Crystal, Case, Functional, Remark, Result
"Si(100)(2×1)-Cl, one Cl atop each dimer atom", "etch step (*Si)GeCl3 + *Si-Cl → *Si-*Si + GeCl4(g), where the two that stay were already bonded before the step (GeCl4 leaving, with a neighbour's Cl; once the site has reacted with 2 Cl2; Ge in place of the reacting Si atom), 1.18 nm² supercell", HSE06-D3(BJ)//r²SCAN+rVV10, r2SCAN+rVV10 missed its lab check on desorption; includes the strain of a crowded layer, reaction energy (to the separated products) 0.20 eV
the reaction CH3C(C)CHC(C)CH3* → CH3C(C)CH* + CH3CC* on Ru(0001) precovered with 2.0 CN per nm², 1.02 nm² cell, rev-vdW-DF2, not checked against measurements, reaction energy (each species adsorbed separately) 0.52 eV